DFT results

formula	symmetry	case	functional	remark	result
Mg2Pt9Sb	P4/mmm, #123	substitutional cadmium on the magnesium site (CdMg), site fraction 1/8	LDA	doubtful: it includes the strain energy of another functional's geometry	ΔE_sub 1.77 eV
HgZnSSe	Pm, #6	(010) face, 14.1 Å thick film	LDA	-	ionization energy 5.77 eV
Sr2P2O7 (strontium pyrophosphate)	C2/m, #12	(110) face, 17.0 Å thick film	r2SCAN+D3(BJ)-ATM	-	computed direct gap E_g,dir 5.001 eV
Sc4ZrRu5	P4/mmm, #123	-	r2SCAN+SOC	doubtful: it includes the strain energy of another functional's geometry	enthalpy of formation -0.63 eV atom⁻¹